Computed values

1. HfO2, knocked-on hafnium atom, monoclinic baddeleyite structure, axes a < b < c, β = 99°, bonded to 7 O, 192-atom cell at 0 K, kicked along [-0.66 0.46 -1], 10° from pointing at a bonded neighbour, on a line that passes 0.4 Å from the O atom 2.2 Å ahead, one trajectory after a recoil of 61.6 eV: PBEsol on r²SCAN geometries (remark: not checked against measurements) E_stored (relaxed defect configuration) 12.09 eV
2. SrHfO3 (perovskite, 8 f.u.) with W-for-Hf substitution (×1) and Sr vacancy (×1), lowest arrangement found, stress-free, space group P1, pseudocubic axes a ≤ b ≤ c, single domain at 0 K and fixed strain: DFT-PBEsol (remark: not checked against measurements; the cell is polar, so this may be a frozen ferroelectric's response) ε_r along a between E = −1 and +1 MV/cm 43.7, induced dipole moment per unit volume along a at 1 MV/cm (stiffer bias polarity) 3.63 μC/cm², energy storage density at 1 MV/cm along the a axis, in the stiffer sense 1.78 J/cm³, electric-field-induced polarisation at 1 MV/cm along the softer of the ±a directions 3.93 μC/cm², energy stored per unit volume at 1 MV/cm along a, in the more easily polarised sense 1.97 J/cm³
3. Ge(100)-2×1 surface saturated with H–Ge–Ge–OH dimers, all oriented the same way within a row, Zr atom (in Cl3Zr; bonded to 3 Cl, and to 2 O of the surface) of reacted ZrCl4 (split into Cl3HOZr (with OH from the slab, on O) and Cl (on Ge)), coverage 0.78 per nm²: r²SCAN ΔSCF on r²SCAN+rVV10 geometries (remark: its lab check passed, but had no case like this; its calibration, in a metal, may not carry over; other products may be lower; less sure, as electrons probably drifted into a level that the hole pulls down; less sure for a transition metal in a compound) Zr 3d5/2 binding energy (referenced to the vacuum level of the adsorbate-free surface, calibrated to one measured line) 186.84 eV
4. TiN (Fm-3m), ordered alloy with Si on 1 of 8 Ti sites, neutral Ti7SiN8 cell of symmetry Fm-3m, in tension along [100], other stresses relaxed: DFT-r2SCAN (remark: past the peak, where the crystal may have given way) elastic strain energy per atom under a tensile strain of 14.1% 179.7 meV/atom
5. hydroxylated bixbyite In2O3(111), with 3.4 bridging OH per nm², reaction O-H* + O-GaEt2* → (O)2GaEt* + C2H6 (later ligand exchange; following O-H* + GaEt3 → O-GaEt2* + C2H6; the grafted Ga is bonded to one O and one OH of the surface), 1.78 nm² cell: r²SCAN+rVV10 (remark: this method missed its lab check on barriers; a lower path may exist) E_a 1.79 eV, backward barrier from the adsorbed products 1.31 eV
6. Pd diffusion along the Σ5 (210)[001] symmetric tilt grain boundary in fcc Ir: DFT-r2SCAN (remark: this method missed its lab check) E_segr vs the solute in its ground-state site in bulk Ir (<0 = bound) -0.57 eV
7. amorphous In-Ga-Zn-O (In:Ga:Zn = 1:1:2), Ga atom (bonded to 4 O; 3.61 Å from the defect) at an O vacancy (charge +2; the missing O was bonded to 1 In, 1 Ga and 1 Zn; nearest metals In at 2.2 Å, Ga at 2.3 Å, Zn at 2.4 Å, Zn at 3.2 Å and Zn at 3.3 Å): DFT-r2SCAN (remark: not checked against measurements; a learned potential made the glass; without the cell's charged background, about 0.2 eV higher per unit of positive charge; with the core hole its sign may differ) Ga 1s binding energy shift in the initial-state approximation, relative to the Ga mean in the pristine film -0.39 eV, initial-state contribution to the Ga 1s binding energy shift, referenced to the same atom with no defect present -0.10 eV
8. α-cristobalite SiO2(101) surface with 4.9 single silanol groups per nm², band of the rock of CH3 bonded to O (2 modes per cell) at the reacting site after the step O-H* + SiMe3(OMe) → O-SiMe2(OMe)* + CH4, 1.6 nm² cell: r²SCAN+rVV10 (remark: such values missed their lab check in r2SCAN+rVV10; the product may have lower forms) lowest harmonic frequency in the band 1179 cm⁻¹, harmonic vibrational frequency of the band's highest mode 1198 cm⁻¹